Within r²SCAN, Nb₄Au in Fmmm (+1.2% [001] uniaxial strain) is found to have a longest Au–X distance (X = first-shell neighbor) of 3.418 angstrom and a ⟨ε_⊥⟩ of -0.442 %. SmAuGe in Cmc2₁ ((0001)-plane biaxial strain: -2%) was studied in PBEsol, where its longest Au–X distance (X = first-shell neighbor) equals 2.531 angstrom and its out-of-plane strain normal to (0001) equals 3.625 %. Within r²SCAN, Mg₂Pd₅Ag₃Au₂ in Cm (under an applied pressure of 7.5 GPa) is found to have a longest Au–X distance (X = first-shell neighbor) of 2.814 angstrom and a relative volume change of -4.815 %. ordered CaAuGa₁.₅Al₀.₅ in Cm (under an applied pressure of 4 GPa) was studied in r²SCAN, where its longest Au–X distance (X = first-shell neighbor) equals 3.083 angstrom and its relative volume change equals -4.557 %. Within PBEsol, AuSn₄InSb₄ in P2 (under an applied pressure of 3 GPa) is found to have a longest Au–X distance (X = first-shell neighbor) of 2.900 angstrom and a relative volume change of -4.442 %. Within r²SCAN, W2Pd2AgAu in Imma (at 12 GPa) is found to have a longest Au–X distance (X = first-shell neighbor) of 2.877 angstrom and a relative volume change of -5.191 %. Within PBEsol, AuPTe in Cm (+1.2% [010] uniaxial strain) is found to have a longest Au–X distance (X = first-shell neighbor) of 3.120 angstrom and a ⟨ε_⊥⟩ of -0.464 %. Within r²SCAN, Au₄InSb₃ in Cmmm is found to have a longest Au–X distance (X = first-shell neighbor) of 2.854 angstrom.